| crystal | case | functional | remark | result |
|---|---|---|---|---|
| cleavage of the Si–Cl bond in Si(SiH3)3–Cl (a cluster model of halogen-etched silicon) by NH3 in aqueous solution | explicit solvation by 3 further H2O, 1 mol dm⁻³ etchant, by an associative mechanism | LC-ωPBE-D3(BJ)/SMD//B3LYP-D4 | this method missed its lab check; rough, as its top isn't a saddle | overall free-energy barrier ΔG‡ (25 °C, largest climb from the reactants or any earlier minimum) 40.3 kJ/mol; log10(k_Eyring/s⁻¹) per bond at 25 °C with 1 mol/L etchant 5.7 |
| H3O⁺-assisted cleavage of the Hf–O bond by HF in water for the Hf(OH)F2-OHf(OH)3 cluster model of HfO2 | route starting with metal binding of the new group, in 1 M pre-associated etchant with 3 extra explicit solvent waters | LC-ωPBE-D3(BJ)/SMD//B3LYP-D4 | this method missed its lab check; the metal has fewer neighbors than in many solids, so may react far more easily than its film; the metal may hold too few waters; ωB97M-V's barriers on metals are below measured ones; forms with a further bridge, which can be much lower, were left out | overall free-energy barrier ΔG‡ (25 °C, largest climb from the reactants or any earlier minimum) 61.5 kJ/mol; base-10 logarithm of the per-bond Eyring rate in s⁻¹ at 25 °C and a pre-associated etchant concentration of 1 mol L⁻¹ 2.0 |
| Si–N bond-breaking reaction of Si(NHSiH3)(OH)2-NHSiH3 (a cluster representing silicon nitride) with F⁻ and NH4⁺ in water | with 3 extra water molecules treated explicitly, 1 mol L⁻¹ preassembled etchant, via an associative pathway | LC-ωPBE-D3(BJ)/SMD//B3LYP-D4 | this method missed its lab check; ωB97M-V's Si-N barriers are far below those from measured etch rates | overall free-energy barrier ΔG‡ (25 °C, largest climb from the reactants or any earlier minimum) 47.0 kJ/mol; base-10 logarithm of the per-bond Eyring rate in s⁻¹ at 25 °C and a pre-associated etchant concentration of 1 mol L⁻¹ 4.6 |
| HF-induced splitting of Ge(OH)-OGeOH (GeO model cluster) at its Ge–O bond under aqueous conditions | explicit solvation by 3 further H2O, 1 mol/L etchant, second pathway other than the lowest identified, proceeding associatively | LC-ωPBE-D3(BJ)/SMD//B3LYP-D4 | this method missed its lab check; rough, as a constrained structure stands in for a saddle | overall free-energy barrier ΔG‡ (25 °C, largest climb from the reactants or any earlier minimum) 30.6 kJ/mol |
| cleavage by aqueous HCl of the Hf–N bond in a HfF3-NHHf(OH)3 cluster modeling the oxidized surface of hafnium nitride | route starting with metal binding of the new group, in 1 M pre-associated etchant with 3 extra explicit solvent waters | LC-ωPBE-D3(BJ)/SMD//B3LYP-D4 | this method missed its lab check; the metal has fewer neighbors than in many solids, so may react far more easily than its film; the metal may hold too few waters; ωB97M-V's barriers on metals are below measured ones; forms with a further bridge, which can be much lower, were left out | overall free-energy barrier ΔG‡ (25 °C, largest climb from the reactants or any earlier minimum) 70.3 kJ/mol; base-10 logarithm of the per-bond Eyring rate in s⁻¹ at 25 °C and a pre-associated etchant concentration of 1 mol L⁻¹ 0.5 |
| the aqueous cleavage of the Si-O bond of Si(OH)3-OSi(OH)3 (a cluster model of SiO2) by H3PO4 | 1 further explicit water, etchant at 1 mol/L, associative path | ωB97M-V/C-PCM//B3LYP-D4 | this method missed its lab check | overall free-energy barrier ΔG‡ (25 °C, largest climb from the reactants or any earlier minimum) 80.7 kJ/mol; log10(k_Eyring/s⁻¹) per bond at 25 °C with 1 mol/L etchant -1.3 |
| the aqueous cleavage of the W-O bond of WO2(OH)-OWO2OH (a cluster model of WO3) by water | 4 further explicit waters, in pure water, hydrolysis | ωB97M-V/C-PCM//B3LYP-D4 | this method missed its lab check; the metal has fewer neighbors than in many solids, so may react far more easily than its film; the metal may hold too few waters; ωB97M-V's barriers on metals are below measured ones; forms with a further bridge, which can be much lower, were left out | overall free-energy barrier ΔG‡ (25 °C, largest climb from the reactants or any earlier minimum) 45.7 kJ/mol; decadic logarithm of the Eyring–Polanyi rate per bond in s⁻¹ at 25 °C in neat water 4.8 |
| splitting of the silicon model compound SiH2(SiH3)-SiH3 at the Si-Si bond by the F⁻ anion in water | explicit solvation by 2 further H2O, 1 mol dm⁻³ etchant, by an associative mechanism | ωB97M-V/C-PCM//B3LYP-D4 | this method missed its lab check; rough, as its top isn't a saddle | overall free-energy barrier ΔG‡ (25 °C, largest climb from the reactants or any earlier minimum) 77.7 kJ/mol; log10(k_Eyring/s⁻¹) per bond at 25 °C with 1 mol/L etchant -0.8 |
| H3PO4-induced splitting of In(OH)2(H2O)-NH2 (InN model cluster) at its In–N bond under aqueous conditions | 3 additional explicit waters, etchant concentration 1 mol/L, via initial coordination of the entering group to the metal | ωB97M-V/SMD//B3LYP-D4 | this method missed its lab check; the metal has fewer neighbors than in many solids, so may react far more easily than its film; the metal may hold too few waters; ωB97M-V's barriers on metals are below measured ones | overall free-energy barrier ΔG‡ (25 °C, largest climb from the reactants or any earlier minimum) 54.9 kJ/mol; log10(k_Eyring/s⁻¹) per bond at 25 °C with 1 mol/L etchant 3.2 |
| Cd-Te bond-breaking step in wet etching of CdTe (modeled by the Cd(OH)(H2O)2-TeH cluster) by liquid water | neat H₂O, hydrolytic route, 3 added explicit H₂O | ωB97M-V/SMD//B3LYP-D4 | this method missed its lab check; the metal has fewer neighbors than in many solids, so may react far more easily than its film; the metal may hold too few waters; ωB97M-V's barriers on metals are below measured ones | overall free-energy barrier ΔG‡ (25 °C, largest climb from the reactants or any earlier minimum) 58.3 kJ/mol; decadic logarithm of the Eyring–Polanyi rate per bond in s⁻¹ at 25 °C in neat water 2.6 |
| Si-N bond breaking by H2O (NH3-assisted, aqueous, Si3N4 cluster model Si(NH2)2(OH)-NH2) | reactants plus 3 explicit H2O, etchant conc. 1 M, direct non-adduct route | LC-ωPBE-D3(BJ)/SMD//B3LYP-D4 | this method missed its lab check; ωB97M-V's Si-N barriers are far below those from measured etch rates | overall free-energy barrier ΔG‡ (25 °C, largest climb from the reactants or any earlier minimum) 58.1 kJ/mol; log10(k_Eyring/s⁻¹) per bond at 25 °C with 1 mol/L etchant 2.6 |
| aqueous cleavage of the Zn-O bond of Zn(OH)(H2O)2-OZn(OH)(H2O)2 (a cluster model of an oxide of In, Ga, Zn or Sn, such as IGZO or ITO) by acetic acid | alternative path (not the lowest found) with the incoming ligand adding to the metal first, 3 extra explicit waters, 1 M etchant | LC-ωPBE-D3(BJ)/SMD//B3LYP-D4 | this method missed its lab check; the metal has fewer neighbors than in many solids, so may react far more easily than its film; the metal may hold too few waters; ωB97M-V's barriers on metals are below measured ones; forms with a further bridge, which can be much lower, were left out | overall free-energy barrier ΔG‡ (25 °C, largest climb from the reactants or any earlier minimum) 27.7 kJ/mol |
| reaction of Sn(OH)3-OSn(OH)2CH3 with HF2⁻ in water breaking the Sn-O bond (cluster model of a tin-oxo resist) | 3 additional explicit waters, etchant concentration 1 mol/L, via initial coordination of the entering group to the metal | LC-ωPBE-D3(BJ)/SMD//B3LYP-D4 | this method missed its lab check; the metal has fewer neighbors than in many solids, so may react far more easily than its film; the metal may hold too few waters; ωB97M-V's barriers on metals are below measured ones; forms with a further bridge, which can be much lower, were left out | overall free-energy barrier ΔG‡ (25 °C, largest climb from the reactants or any earlier minimum) 47.2 kJ/mol; log10(k_Eyring/s⁻¹) per bond at 25 °C with 1 mol/L etchant 4.5 |
| hydrolytic cleavage of Si(CH3)F2-OSiH3 (model cluster for low-k SiOCH) at its Si–O bond with the aid of H3PO4 in aqueous medium | explicit solvation by 3 further H2O, 1 mol dm⁻³ etchant, by an associative mechanism | LC-ωPBE-D3(BJ)/SMD//B3LYP-D4 | this method missed its lab check | overall free-energy barrier ΔG‡ (25 °C, largest climb from the reactants or any earlier minimum) 58.4 kJ/mol; log10(k_Eyring/s⁻¹) per bond at 25 °C with 1 mol/L etchant 2.6 |
| Ge-Si hydrolysis step in acidic wet etching of SiGe (modeled by the Ge(SiH3)3-SiH3 cluster) with aqueous H3O⁺ | explicit solvation by 3 extra waters, 1 molar etchant, dissociative channel | ωB97M-V/SMD//B3LYP-D4 | this method missed its lab check; ωB97M-V's barriers for Ge and SiGe are far above those from measured etch rates | overall free-energy barrier ΔG‡ (25 °C, largest climb from the reactants or any earlier minimum) 211.8 kJ/mol; log10(k_Eyring/s⁻¹) per bond at 25 °C with 1 mol/L etchant -24.3; base-10 logarithm of the second-order rate constant per bond in L/(mol·s) from the Eyring equation at 25 °C and infinite dilution -24.3 |
| aqueous-phase rupture of the Si–Ge linkage in Si(OH)3-GeH3, a cluster mimicking SiGe, by OH⁻ in the presence of N(CH3)4⁺ | with 3 extra water molecules treated explicitly, 1 mol L⁻¹ preassembled etchant, via an associative pathway | PBE0-D3(BJ)/SMD//B3LYP-D4 | this method missed its lab check; ωB97M-V's barriers for Ge and SiGe are far above those from measured etch rates | overall free-energy barrier ΔG‡ (25 °C, largest climb from the reactants or any earlier minimum) 62.4 kJ/mol; base-10 logarithm of the per-bond Eyring rate in s⁻¹ at 25 °C and a pre-associated etchant concentration of 1 mol L⁻¹ 1.9 |
| aqueous cleavage of the Si-O bond of Si-OH at a bridgehead of the cage Si(OSiH2O)3SiH (a cluster model of SiO2) by water (helped by H3PO4) | explicit solvation by 3 further H2O, 1 mol dm⁻³ etchant, by an associative mechanism | LC-ωPBE-D3(BJ)/SMD//B3LYP-D4 | this method missed its lab check | overall free-energy barrier ΔG‡ (25 °C, largest climb from the reactants or any earlier minimum) 72.9 kJ/mol; log10(k_Eyring/s⁻¹) per bond at 25 °C with 1 mol/L etchant 0.0 |
| F⁻-mediated splitting of WO2(OH)-OWO2OH (WO3 model cluster) at its W–O bond under aqueous conditions | no additional explicit waters, 1 M etchant, path with the incoming group binding the metal first | ωB97M-V/C-PCM//B3LYP-D4 | this method missed its lab check; the metal has fewer neighbors than in many solids, so may react far more easily than its film; the metal may hold too few waters; with so few waters the barrier may be far off; ωB97M-V's barriers on metals are below measured ones; forms with a further bridge, which can be much lower, were left out | overall free-energy barrier ΔG‡ (25 °C, largest climb from the reactants or any earlier minimum) 31.3 kJ/mol; log10(k_Eyring/s⁻¹) per bond at 25 °C with 1 mol/L etchant 7.3 |
| aqueous oxidation of the Si-Sb bond of Si(OH)3-SbH2 (a cluster model of antimony-doped silicon) by H2O2 | 3 additional explicit water molecules, 1 M etchant, stepwise oxidation | PBE0-D3(BJ)/SMD//B3LYP-D4 | this method missed its lab check | overall free-energy barrier ΔG‡ (25 °C, largest climb from the reactants or any earlier minimum) 82.9 kJ/mol; log10(k_Eyring/s⁻¹) per bond at 25 °C with 1 mol/L etchant -1.7 |
| breaking of the silicon–silicon bond in SiH3-SiH3 (a molecular model of silicon) by the HF2⁻ ion in water | explicit solvation by 2 further H2O, 1 mol/L etchant, second pathway other than the lowest identified, proceeding associatively | DLPNO-CCSD(T)/CBS//B3LYP-D4 plus ωB97M-V/SMD solvation | this method missed its lab check | overall free-energy barrier ΔG‡ (25 °C, largest climb from the reactants or any earlier minimum) 101.7 kJ/mol |
| the aqueous cleavage of the Si-Si bond of SiH2(OH)-SiH3 (a cluster model of silicon) by HF with H3O⁺ | 3 further explicit waters, etchant at 1 mol/L, its parts already together, an alternative to the lowest path found, associative path | DLPNO-CCSD(T)/CBS//B3LYP-D4 plus ωB97M-V/SMD solvation | this method missed its lab check | overall free-energy barrier ΔG‡ (25 °C, largest climb from the reactants or any earlier minimum) 116.8 kJ/mol |
| aqueous cleavage of the Si-O bond of Si(OH)3-OC2H5 (a cluster model of deposited SiO2) by HF with H3O⁺ | with 3 extra water molecules treated explicitly, 1 mol L⁻¹ preassembled etchant, via an associative pathway | ωB97M-V/SMD//B3LYP-D4 | this method missed its lab check | overall free-energy barrier ΔG‡ (25 °C, largest climb from the reactants or any earlier minimum) 59.7 kJ/mol; base-10 logarithm of the per-bond Eyring rate in s⁻¹ at 25 °C and a pre-associated etchant concentration of 1 mol L⁻¹ 2.3 |
| wet-etch step in which aqueous OH⁻ breaks the Ge-O bond of the GeO cluster model Ge(OH)-OGeOH | explicit solvation by 3 further H2O, 1 mol dm⁻³ etchant, by an associative mechanism | ωB97M-V/C-PCM//B3LYP-D4 | this method missed its lab check | overall free-energy barrier ΔG‡ (25 °C, largest climb from the reactants or any earlier minimum) 76.4 kJ/mol; log10(k_Eyring/s⁻¹) per bond at 25 °C with 1 mol/L etchant -0.6 |
| Si-Si oxidation in the SiH2(SiH3)-SiH3 silicon cluster model by H2O2(aq) | 6 additional explicit water molecules, 1 M etchant, stepwise oxidation | ωB97M-V/C-PCM//B3LYP-D4 | this method missed its lab check | overall free-energy barrier ΔG‡ (25 °C, largest climb from the reactants or any earlier minimum) 133.5 kJ/mol; log10(k_Eyring/s⁻¹) per bond at 25 °C with 1 mol/L etchant -10.6 |
| Ge–Si bond scission in aqueous GeH(SiH3)(OH)-SiH3, a molecular model of SiGe, by H2O with the aid of NH3 | explicit solvation by 3 further H2O, 1 mol dm⁻³ etchant, by an associative mechanism | LC-ωPBE-D3(BJ)/SMD//B3LYP-D4 | this method missed its lab check; ωB97M-V's barriers for Ge and SiGe are far above those from measured etch rates | overall free-energy barrier ΔG‡ (25 °C, largest climb from the reactants or any earlier minimum) 132.1 kJ/mol; log10(k_Eyring/s⁻¹) per bond at 25 °C with 1 mol/L etchant -10.4 |
| aqueous cleavage of the Ge-Si bond of GeH2-Si on an edge of a ten-atom cage cut from silicon and capped with H, as on a (100) face, with Si elsewhere (a cluster model of SiGe) by water | +3 explicit H2O, pure H2O, direct, no adduct | ωB97M-V/SMD//B3LYP-D4 | this method missed its lab check; rough, as its top isn't a saddle; ωB97M-V's barriers for Ge and SiGe are far above those from measured etch rates | overall free-energy barrier ΔG‡ (25 °C, largest climb from the reactants or any earlier minimum) 172.8 kJ/mol; decadic logarithm of the Eyring–Polanyi rate per bond in s⁻¹ at 25 °C in neat water -17.5 |
| H3O⁺-assisted cleavage of the Si–O bond by H3PO4 in water for the Si(OH)2F-OSiH3 cluster model of SiO2 | 3 additional explicit water molecules, 1 M preassociated etchant, alternative associative pathway, not the lowest path found | r2SCAN-D4/SMD//B3LYP-D4 | this method missed its lab check | overall free-energy barrier ΔG‡ (25 °C, largest climb from the reactants or any earlier minimum) 66.9 kJ/mol |
| Si-N bond breaking by H2O (H3PO4-assisted, aqueous, Si3N4 cluster model Si(NH2)F2-N(SiH3)2) | 3 extra explicit H2O, [etchant] = 1 M, associative alternative to the lowest pathway found | ωB97M-V/SMD//B3LYP-D4 | this method missed its lab check; ωB97M-V's Si-N barriers are far below those from measured etch rates | overall free-energy barrier ΔG‡ (25 °C, largest climb from the reactants or any earlier minimum) 54.6 kJ/mol |
| Si-C bond of SiF3-CH2F cleaved by water in aqueous solution (a cluster model of an as-made or plasma-treated low-k film) | competing associative path, not the lowest found, 3 extra explicit waters, pure water | LC-ωPBE-D3(BJ)/SMD//B3LYP-D4 | this method missed its lab check; rough, as a constrained structure stands in for a saddle | overall free-energy barrier ΔG‡ (25 °C, largest climb from the reactants or any earlier minimum) 131.8 kJ/mol |
| the aqueous cleavage of the Si-N bond of Si(OH)3-NHSi(OH)3 (a cluster model of silicon nitride) by H2F3⁻ | 3 further explicit waters, etchant at 1 mol/L, an alternative to the lowest path found, associative path | LC-ωPBE-D3(BJ)/SMD//B3LYP-D4 | this method missed its lab check; ωB97M-V's Si-N barriers are far below those from measured etch rates | overall free-energy barrier ΔG‡ (25 °C, largest climb from the reactants or any earlier minimum) 46.5 kJ/mol |
| Si-Si bond-cleavage reaction of SiH2(NH2)-SiH3 with HF2⁻ in aqueous medium (Si-rich silicon nitride cluster model) | explicit solvation by 3 further H2O, 1 mol dm⁻³ etchant, by an associative mechanism | LC-ωPBE-D3(BJ)/SMD//B3LYP-D4 | this method missed its lab check | overall free-energy barrier ΔG‡ (25 °C, largest climb from the reactants or any earlier minimum) 49.2 kJ/mol; log10(k_Eyring/s⁻¹) per bond at 25 °C with 1 mol/L etchant 4.2 |
| aqueous reaction SiF3-N(SiH3)2 + F⁻ (Si–N cleavage, SiN_x cluster model) | explicit solvation by 4 further H2O, 1 mol dm⁻³ etchant, by an associative mechanism | LC-ωPBE-D3(BJ)/SMD//B3LYP-D4 | this method missed its lab check; ωB97M-V's Si-N barriers are far below those from measured etch rates | overall free-energy barrier ΔG‡ (25 °C, largest climb from the reactants or any earlier minimum) 45.8 kJ/mol; log10(k_Eyring/s⁻¹) per bond at 25 °C with 1 mol/L etchant 4.8 |